{"formula": "a-SiO2", "case": "one triplet O2 molecule, bottleneck of the migration path in one cell (ring of 7 Si, 7 O), centred 2.25 Å from the nearest unperturbed host atom, with a shortest contact of 2.52 Å between O and O", "xc": "r2SCAN on r2SCAN+rVV10 geometries", "remark": "not checked against measurements; a learned potential made the glass; the search can miss sites where the gas takes an electron or reacts", "barrier to permeation (highest point of the easiest path through the glass, relative to the free gas) [eV]": 0.70, "barrier to diffusion (highest point of the easiest path through the glass, relative to the lowest site) [eV]": 0.77}
{"formula": "amorphous oxide with a metal composition of In:Ga:Zn = 2:1:1", "case": "O atom (bonded to 2 In and 1 Ga; 2.61 Å from the defect) at an O vacancy (charge +2; the missing O was bonded to 2 In and 2 Zn; nearest metals Zn at 1.8 Å, Zn at 2.1 Å, In at 2.3 Å, In at 2.7 Å and Ga at 3.3 Å)", "xc": "r²SCAN", "remark": "such values missed their lab check; a learned potential made the glass; includes a lasting rearrangement of the glass", "quadrupole coupling C_Q of ¹⁷O [MHz]": 5.82, "field-gradient asymmetry η": 0.68}
{"formula": "gaseous AlH(NH3)", "case": "name: amminehydridoaluminium", "xc": "ωB97M-V//ωB97X-D3(BJ)", "Al 3s share of the orbital emptied by vertical ionization [%]": 40, "Al 3p share of the orbital emptied by vertical ionization [%]": 36, "H 1s share of the orbital emptied by vertical ionization [%]": 18, "share of the orbital emptied by vertical ionization that lies outside the free atoms' occupied shells [%]": 4, "root-mean-square radius of the orbital emptied by vertical ionization [Å]": 1.8}
{"formula": "monoclinic HfO2", "sg": "P21/c, No. 14", "case": "point defect Se_O, oxygen site having 3 hafnium neighbours, mean distance 2.08 Å, excess of spin-up over spin-down worth 0 μB at charge +4 and 1 μB at charge +3, charge +4 relaxed to a metastable form", "xc": "DD-r2SCAN", "remark": "it has rearranged away from the named sites; one charge is never the lowest (negative U); such values missed their lab check", "emission width at 0 K (electron capture at charge +4) [eV]": 0.55}
{"formula": "(111)-oriented CoSi2 with a bare surface ending in the atomic planes Si, Co, Si", "case": "C atom (bonded to 3 H and C; one of 4 alike) of intact adsorbed Hf(NEtMe)4, 0.91 nm⁻² coverage", "xc": "r2SCAN ΔSCF on r2SCAN+rVV10 geometries", "remark": "its lab check passed, but had no case like this; the hole is probably overscreened in this small cell", "core-level C 1s binding energy (from the Fermi level, calibrated to one measured line) [eV]": 285.41}
{"formula": "post-reaction complex of the ligand exchange WOF4 + SiH2Cl2 → WOClF3 + SiH2ClF in the gas phase", "case": "multiplicity: singlet", "xc": "ωB97M-V//ωB97X-D3(BJ)", "remark": "not checked against measurements", "enthalpy at 298 K relative to the separated reactants [kJ/mol]": -52.5}
{"formula": "bare, unpassivated amorphous InGaZnO4", "case": "surface O atom (bonded to 2 Ga, and to Al of the adsorbate; 0.4 Å below the adsorbate-free surface's top heavy atom) beside intact adsorbed AlMe2(OiPr), 0.86 nm⁻² coverage", "xc": "r2SCAN on r2SCAN+rVV10 geometries", "remark": "one small patch, and a learned potential made the glass", "Bader charge of O (ground state) [e]": -1.37, "Bader charge of O (with the core hole, counting its charge) [e]": -0.83}
{"formula": "a single W adatom on bare GaN(10-10)", "xc": "rev-vdW-DF2", "remark": "the same calculation in r2SCAN+rVV10 missed its lab check on metal adatoms; the adatom is metastable, as it's lower once it enters or rearranges the surface; functionals disagree on its spin", "adsorption energy from the free atom (negative if bound) [eV]": -4.961}